Task: estimate the r2SCAN ΔSCF on r2SCAN+rVV10 geometries result for a C atom (bonded to 3 H and N; one of 10 alike) of intact adsorbed Ta(NMe2)5 on monoclinic HfO2(-111) hydroxylated to 2.3 bridged and 2.3 terminal OH groups/nm² (0.76 nm⁻² coverage) (remark: not checked against measurements; at best metastable, as a reacted form is lower).
Answer: core-level C 1s binding-energy shift (relative to C bonded to 3 H and N in gaseous Ta(NMe2)5) -0.63 eV, initial-state part of the C 1s shift (relative to C bonded to 3 H and N in gaseous Ta(NMe2)5) 0.14 eV and final-state (screening) part of the C 1s shift (relative to C bonded to 3 H and N in gaseous Ta(NMe2)5) -0.77 eV

Q: What does r2SCAN give for an O atom (bonded to 2 In and 1 Ga at 1.85 to 2.14 Å) in amorphous InGaZnO4 with a low mass density of 4.75 g cm⁻³ (quenched, defect-free, sample ID 1) (remark: such values missed their lab check; a learned potential made the glass)?
A: The ¹⁷O quadrupole coupling constant (C_Q) is -4.58 MHz and the quadrupolar asymmetry parameter ηQ is 0.65.

Q: What does detailed balance with unit sticking on rev-vdW-DF2 give for BI3 adsorbed on Mo(110) (remark: this method missed its lab check on binding energies; some starts fell apart, so it may be short-lived)?
A: The log10(kd/s⁻¹) for desorption at 200 °C is 1.1, the log10(kd/s⁻¹) for desorption at 300 °C is 3.7 and the log10(kd/s⁻¹) for desorption at 400 °C is 5.6.

Q: What does r2SCAN-D4//ωB97X-D3(BJ) give for dissociative electron attachment to gas-phase HfHCl2 yielding H⁻ and HfCl2 (remark: not checked against measurements)?
A: The thermodynamic energy threshold E_thr at 0 K is 2.47 eV.